First-principles data

Within r2SCAN meta-GGA, an Ag-on-Cu substitution (site 1 of 2) in Cu$_3$SbSe$_4$ in I$\bar{4}$2m (1/12 substitution) is found to have a density of states within about 0.4 eV of the Fermi energy of 0.330 states/eV per atom.
Within GGA-PBEsol, a neutral Zr vacancy in Zr$_2$CoPt$_3$Si$_4$ in P$\bar{4}$m2 (40-atom supercell) is found to have a density of states within about 0.4 eV of the Fermi energy of 0.355 states/eV per atom and a largest local magnetic moment (spin contribution) of 0.000 Bohr magnetons.